First-principles data

| Formula | Space group | Case | Functional | Remark | Result |
|---|---|---|---|---|---|
| AgCuIn2Te4 | I-42m | - | PET-MAD-S 1.6 (machine-learned potential) | - | formation energy -0.37 eV per atom |
| Ni | Fm-3m | Sc substituting for Ni, 1 in 27 | OFR2 | doubtful: it includes the strain energy of another functional's geometry | substitution energy -0.82 eV |